- solid C12H27B (SMILES CC(C)(C)B(C(C)(C)C)C(C)(C)C), molecular crystal, space group P63: rev-vdW-DF2 ⟨B–C⟩ 1.628 Å, closest intermolecular H···H contact 2.32 Å, closest approach of carbon and hydrogen atoms in different molecules 2.96 Å, closest intermolecular C···C contact 3.64 Å